Computed values

Ag5Zn2F12 (space group C2/m) by r2SCAN shifted to the HSE06 gap => RI (long-wavelength limit) 2.22, ε_inf 4.94, n at 589 nm 1.66, zero-frequency electronic birefringence Δn(0) 0.646, optical anisotropy Δn (589 nm) 0.481, photon energy at which the direct absorption coefficient reaches 1 μm⁻¹ 1.51 eV
AgZn2AlTe4 (space group I-42m) by r2SCAN+rVV10 shifted to the HSE06 gap => RI (long-wavelength limit) 2.73, ε_inf 7.48, n at 589 nm 3.09, zero-frequency electronic birefringence Δn(0) 0.006, optical anisotropy Δn (589 nm) 0.050, photon energy at which the direct absorption coefficient reaches 1 μm⁻¹ 2.17 eV
ordered Cd0.5Zn0.5O (space group P3m1) by r2SCAN shifted to the HSE06 gap => RI (long-wavelength limit) 2.17, ε_inf 4.71, n at 589 nm 2.25, zero-frequency electronic birefringence Δn(0) 0.054, optical anisotropy Δn (589 nm) 0.220, photon energy at which the direct absorption coefficient reaches 1 μm⁻¹ 1.49 eV
C13H18N8 (space group P-1) by r2SCAN+rVV10 shifted to the HSE06 gap => RI (long-wavelength limit) 1.74, ε_inf 3.04, n at 589 nm 1.78, zero-frequency electronic birefringence Δn(0) 0.272, optical anisotropy Δn (589 nm) 0.319, Abbe coefficient 25